r2SCAN+rVV10 gives monoclinic Mo<sub>5</sub>O<sub>14</sub>Cl<sub>2</sub> (space group Cm, monoclinic) a cell volume per atom of 14.6 Å³ per atom. r2SCAN+U gives CuCo2O4 (space group I41/amd) a cell volume per atom of 9.2 Å³ per atom. r2SCAN+rVV10 gives monoclinic AuGeP (space group P2<sub>1</sub>/c, monoclinic) a cell volume per atom of 19.6 Å³ per atom. r²SCAN gives tetragonal Mn<sub>2</sub>N (space group I4<sub>1</sub>/amd, tetragonal) a cell volume per atom of 11.6 Å³ per atom.